{"compound": "Sn3GeSe8", "space_group": "P-3m1, no. 164", "system": "two-dimensional (2D) nanosheet, 1L", "method": "HSE03", "calculated E_g (direct) [eV]": 0.982}
{"compound": "GeSi2N4", "space_group": "I-42d, no. 122", "system": "oxygen dopant on a nitrogen site, 1 in every 16 substituted", "method": "GGA-PBE", "total magnetic moment per cell [Bohr magnetons]": 0.999, "largest single-site spin moment (m_max) [Bohr magnetons]": 0.330}
{"compound": "Li3Zn2SbO6", "space_group": "C2/m, no. 12", "system": "(010) facet, 13.7 Å slab", "method": "PBE0@PBE", "ionization energy [eV]": 7.45}
{"compound": "NiAl3 (nickel trialuminide)", "space_group": "P21/m, no. 11", "system": "(010) facet, 4.3 Å slab", "method": "MEAM (force field)", "surface formation energy [J/m^2]": 1.26}
{"compound": "CsCl-type TlI", "space_group": "Pm-3m", "system": "neutral I interstitial, 32-atom cell, I-rich", "method": "GGA-PBEsol", "remark": "doubtful", "formation energy [eV]": 1.28}
{"compound": "WMoS3Te", "space_group": "P-6m2, no. 187", "system": "arsenic dopant on a sulfur site (site 1 of 3), 1 in every 18 substituted", "method": "PBE+D3(BJ)", "ΔE_sub [eV]": 1.71}
{"compound": "TiAu2", "space_group": "I4/mmm, no. 139", "method": "AM05", "D(E) averaged from about 0.2 eV below to about 0.2 eV above E_F [states/eV per atom]": 0.716, "average v_F [10⁵ m/s]": 1.628, "largest single-site spin moment (m_max) [Bohr magnetons]": 0.038}
{"compound": "AlIn3AsSb3", "space_group": "R3m", "method": "PET-OMat-S (machine-learned potential)", "formation energy per atom [eV per atom]": -0.14}
{"compound": "In3GaP4", "space_group": "Cm, no. 8", "system": "(010) facet, 6.1 Å slab", "method": "GGA-PBEsol", "electron affinity (EA) [eV]": 4.39}
{"compound": "rock-salt vanadium monocarbide", "space_group": "Fm-3m, no. 225", "system": "sulfur dopant on a carbon site, 1 in every 16 substituted", "method": "r2SCAN+rVV10", "remark": "doubtful: it includes the strain energy of another functional's geometry", "ΔE_sub [eV]": 0.26}
{"compound": "TlBS3", "space_group": "P21/c, no. 14", "system": "(010) facet, 11.8 Å slab", "method": "HSE06@PBE", "calculated E_g [eV]": 2.86}
{"compound": "Zr (zirconium)", "system": "(10-10) thin film, around 11 Å in thickness", "method": "GGA-PBE", "D(E) averaged from about 0.2 eV below to about 0.2 eV above E_F [states/eV per atom]": 1.403}
{"compound": "FeI2 (ferrous iodide)", "space_group": "P-3m1, no. 164", "system": "two-dimensional (2D) nanosheet, 1L", "method": "LDA (VWN)", "remark": "not the ground state", "D(E) averaged from about 0.2 eV below to about 0.2 eV above E_F [states/eV per atom]": 1.271, "spin polarization near the Fermi level [%]": -97.66, "largest single-site spin moment (m_max) [Bohr magnetons]": 3.395}
{"compound": "MoSi4C5", "space_group": "P3m1, no. 156", "method": "MS2", "remark": "doubtful: the average over energy may be far from the value at the Fermi level itself, and can even change the other way", "D(E) averaged from about 0.4 eV below to about 0.4 eV above E_F [states/eV per atom]": 0.204}
{"compound": "InGaS2", "space_group": "R3m, no. 160", "method": "PBE+D3(BJ)", "harmonic mean of the directional hole effective masses [m0]": 0.299, "VRH shear modulus G [GPa]": 18.76, "aggregate Young's modulus Y (VRH) [GPa]": 47.15, "elastic constant C11 [GPa]": 85.40, "elastic constant C12 [GPa]": 26.60}
{"compound": "corundum-type In2O3", "space_group": "R-3c", "system": "(0001) surface, 7.3 Å film", "method": "GGA-PBEsol", "average nearest-neighbour interatomic distance [Å]": 2.067, "slab thickness between the outermost nuclei [Å]": 4.906, "smallest interatomic separation [Å]": 1.992}
{"compound": "MoW3O12", "space_group": "Im-3m, no. 229", "method": "GGA-PBEsol", "calculated E_g [eV]": 0.22}
{"compound": "CdZnSiO4", "space_group": "I212121, no. 24", "system": "nitrogen dopant on an oxygen site (site 2 of 2), 1 in every 16 substituted", "method": "GGA-PBEsol", "total magnetic moment per cell [Bohr magnetons]": 1, "largest single-site spin moment (m_max) [Bohr magnetons]": 0.522}
{"compound": "InSbSeTe2", "system": "two-dimensional (2D) nanosheet", "method": "GGA-PBEsol", "cell parameter a [Å]": 4.164, "average nearest-neighbour interatomic distance [Å]": 2.875, "vertical distance between the top and bottom atoms [Å]": 6.890, "mean nearest-neighbour (NN) distance of selenium for a coordination number of 3 [Å]": 2.799}
{"compound": "Ge (germanium)", "system": "(001) facet, H-terminated 7.1 Å slab", "method": "PBE+D3(BJ)", "ionization energy [eV]": 4.94}
{"compound": "Cd3ZnS2Te2", "space_group": "Cmm2, no. 35", "method": "GGA-PBEsol", "B_0 [GPa]": 52}
{"compound": "Hf2TiSnS8", "space_group": "Cm, no. 8", "system": "two-dimensional (2D) nanosheet, 2 ML", "method": "vdW-DF-cx", "calculated E_g [eV]": 0.47}
{"compound": "tetragonal copper iodide", "system": "two-dimensional (2D) nanosheet, 3 ML", "method": "r2SCAN+D3(BJ)", "calculated E_g (direct) [eV]": 2.256, "measured": "bulk CuI (F-43m): band gap 3.0 eV"}
{"compound": "Ru2PtNi2Al5", "space_group": "P4/mmm", "system": "(110) surface, 8.5 Å film", "method": "r²SCAN", "average nearest-neighbour interatomic distance [Å]": 2.482, "slab thickness between the outermost nuclei [Å]": 6.537, "smallest interatomic separation [Å]": 2.351}